DFT results

Within optB88-vdW+U, tetragonal YInAl2 (P4/mmm, No. 123) is found to have a theoretical band-gap energy of 0.00 eV.

Within hybrid DFT (HSE06), hexagonal BaHOCl (P63mc, No. 186) is found to have a crystallographic density Dx of 3.569 g cm⁻³, an average nearest-neighbor distance ⟨dNN⟩ of 1.899 Å, a lattice constant a of 4.445 Å, a unit-cell parameter c of 10.32 Å and an average distance between Cl and its 13 nearest neighbours of 3.365 Å.

LiCuSiS3 (P1) (1 + 1 superlattice) was studied in SevenNet-0 (machine-learned potential), where its formation enthalpy equals -0.74 eV atom⁻¹.

Within DFT (r2SCAN), A15 V3Pd (Pm-3n) is found to have a formation enthalpy of -0.14 eV atom⁻¹.

Within EAM (force field), orthorhombic Co2Cu3Pd3 (Pmmm, No. 47) (1 + 1 superlattice) (remark: doubtful: it relaxed to a cell whose proportions differ from the given one's by over 8%) is found to have a B0 of 148 GPa.

Within DFT (r2SCAN), rhombohedral Nb3Ta2Mo2 (R-3m, No. 166) is found to have a formation enthalpy of -0.11 eV atom⁻¹.

Within DFT (r2SCAN), Co2Cu (I4/mmm) is found to have a mean density of states in a window of roughly ±0.4 eV centred on EF of 0.721 states/eV per atom, a spin polarization near EF of -63.18 % and a maximum spin magnetic moment on a single atom of 1.829 μB.

orthorhombic RhPt2AlGa (Cmmm, No. 65) (1 + 1 superlattice) was studied in PET-OMat-S (machine-learned potential), where its volume equals 15.0 Å3/atom.

monoclinic Hf2IrPdSi2 (P21/c, No. 14) (2 + 2 superlattice) was studied in hybrid DFT (HSE06), where its mean density of states in a window of roughly ±0.4 eV centred on EF equals 0.318 states/eV per atom.

Within rMS-RPBEl, cubic Ti3Pb (Pm-3n, No. 223) (remark: doubtful: it includes the strain energy of another functional's geometry) is found to have a formation enthalpy of -0.14 eV atom⁻¹.

monoclinic Pd6SeS (C2/m, No. 12) (2 + 2 superlattice) was studied in r2SCAN+SOC, where its theoretical band-gap energy equals 0.00 eV.

orthorhombic Mn4FeCoNi2 (Pmmm, No. 47) (1 + 1 superlattice) was studied in PET-OMat-S (machine-learned potential), where its Voigt–Reuss–Hill shear modulus equals 113.4 GPa, its Hill-averaged Young's modulus equals 270.3 GPa, its νH equals 0.192, its vL (polycrystal) equals 5.806 km s⁻¹, its aggregate shear-wave velocity VS equals 3.584 km s⁻¹ and its θD from elastic constants equals 535.3 K.

tetragonal Ti2Ta2GeSi (P4mm, No. 99) was studied in DFT-PBEsol, where its formation enthalpy equals -0.56 eV atom⁻¹.

hexagonal Gd2O3 (P-3m1) was studied in SevenNet-l3i5 (machine-learned potential), where its formation enthalpy equals -3.44 eV atom⁻¹. Experimentally, Gd2O3 (Ia-3) has a formation enthalpy of -433.9 kcal/mol (298 K, combustion calorimetry).

Within vdW-DF-C09, Mn (P6/mmm) is found to have a mean density of states in a window of roughly ±0.4 eV centred on EF of 1.158 states/eV per atom.

Within SevenNet-l3i5 (machine-learned potential), trigonal Co2Al2Ge (P-3m1, No. 164) is found to have a volume of 13.6 Å3/atom.